Simulation summary

According to r²SCAN+rVV10, Bi₂AlRb₃ (Ibam) has an average QTAIM atomic volume of Rb of 34.5 Å³, an average QTAIM atomic volume of Al of 15.0 Å³ and an average QTAIM atomic volume of Bi of 65.6 Å³.
At the r2SCAN meta-GGA level, NbV4In (F-43m) shows an ε2 at 0.5 eV excluding the intraband (Drude) term of 143, an ε2 at 0.75 eV excluding the intraband (Drude) term of 74, an ε2 at 1 eV excluding the intraband (Drude) term of 46, an ε2 at 1.25 eV excluding the intraband (Drude) term of 43, an ε2 at 1.5 eV excluding the intraband (Drude) term of 34 and an ε2 at 2 eV excluding the intraband (Drude) term of 25.
According to r²SCAN+rVV10, Bi₃Zn₂Sr₂ (C2/m) has a Zn 3d orbital occupancy per atom of 10, a Zn 3d-band center vs. EF (occupied states) of -7.71 eV, a Bi 6s orbital occupancy per atom of 1.8, a Bi 6s-band center vs. EF (occupied states) of -11.18 eV, a Bi 6p orbital occupancy per atom of 4.5 and a Bi 6p-band center vs. EF (occupied states) of -2.47 eV.
According to r²SCAN + spin-orbit coupling, CeSrN₂ (R3̄m) has a spin-splitting energy ΔE (VB) of 0.00 meV, a valence-band spin-splitting strength αv of 0.00 eV Å, a CB spin splitting of 0.00 meV and a CB spin-splitting coefficient α of 0.00 eV Å.
At the r²SCAN+rVV10 level, LiTl2BSe4 (I-4) shows a Tl 6s orbital occupancy per atom of 1.6, a DOS-weighted average of E − E_VBM over occupied Tl 6s states of -5.21 eV, a Tl 6p orbital occupancy per atom of 1.2, a B 2p orbital occupancy per atom of 2.4, a Se 4p orbital occupancy per atom of 4.4 and a DOS-weighted average of E − E_VBM over occupied Se 4p states of -2.72 eV.
According to r²SCAN+rVV10, Al₂CaSr₂Sb₄ (C2/m) has a formation energy per atom of -0.84 eV atom⁻¹.
At the r2SCAN meta-GGA level, AlTa₃N (Cmcm) shows a formation energy per atom of -0.69 eV atom⁻¹.
At the r2SCAN meta-GGA level, Y2AuAs (Cmcm) shows a B0 of 84 GPa.